1. Pm-3m Cu3Au(111) on Pmc21 AlGaN2(010) [wurtzite (10-10)]: r²SCAN+rVV10 with HSE06 band edges (remark: this method failed a lab check: a barrier's change between two metals on one substrate) φ$_{Bn}$ 2.25 eV, φ$_{Bp}$ 2.14 eV
2. ErSi on InAlAs2(110): r²SCAN with HSE06 band edges (remark: this method failed a lab check: a barrier's change between two contacts on one III–V crystal; this method failed a lab check: a barrier's change between two nitrides or other such compounds on Si or Ge; 4f levels left out) φ$_{Bn}$ 0.34 eV, φ$_{Bp}$ 1.02 eV
3. Si(111) with a TiSi overlayer, with Mg segregated at the interface: DFT (r2SCAN) interface energy E$_{int}$ 1.26 J m-2
4. HfS$_{2}$(0001) grown on AlN(0001)A: r²SCAN+rVV10 with HSE06 band edges valence band discontinuity ΔE$_{v}$ (positive if higher in HfS$_{2}$) 2.75 eV, conduction band discontinuity ΔE$_{c}$ (positive if higher in HfS$_{2}$) -1.05 eV
5. film of largely disordered PbTi on a-ZrO$_{2}$, with 2 interfacial O atoms per nm²: DFT (r2SCAN) (remark: a learned potential made the glass; this method failed its lab check) effective work function of the metal on the dielectric 3.729 eV
6. NiSb$_{2}$(010) on GaS(0001): r²SCAN+rVV10 (remark: this method failed a lab check: work of separation) ideal work of separation 0.24 J m-2
7. TiW(110) [bcc (110)] on Ca$_{3}$PN(110): r²SCAN+rVV10 shortest interatomic distance across the interface 1.91 Å, interfacial dipole energy 3.67 eV
8. monolayer WSSe (S side down) on Ni(100): r²SCAN+rVV10 unrelaxed W$_{sep}$ 1.521 J m-2, interfacial separation d$_{int}$ 2.013 Å, contact work function 5.050 eV, vacuum level (VL) shift due to the added sheet -1.056 eV
9. InAs0.375Sb0.625/In0.4375Ga0.5625Sb on In0.4375Ga0.5625Sb(001): HSE06 with spin–orbit coupling (remark: a layer has next to no gap) conduction band discontinuity ΔE$_{c}$ (positive if higher in In$_{0.4375}$Ga$_{0.5625}$Sb) 0.342 eV, valence band discontinuity ΔE$_{v}$ (positive if higher in InAs$_{0.375}$Sb$_{0.625}$) -0.083 eV, calculated E$_{g}$(InAs$_{0.375}$Sb$_{0.625}$) -0.023 eV, calculated E$_{g}$(In$_{0.4375}$Ga$_{0.5625}$Sb) 0.236 eV
10. Zr(10$\bar{1}$1) on YCuS$_{2}$(100): r²SCAN+rVV10 shortest interatomic distance across the interface 2.56 Å, interfacial dipole energy -0.26 eV
11. YN(100) on GaAs(100): r²SCAN+rVV10 ideal work of separation 1.18 J m-2, shortest interatomic distance across the interface 1.95 Å, interfacial dipole energy -1.81 eV
12. Sb(0001)/AlN(11$\bar{2}$0) (wurtzite type) interface: r²SCAN+rVV10 with HSE06 band edges φ$_{Bn}$ 3.27 eV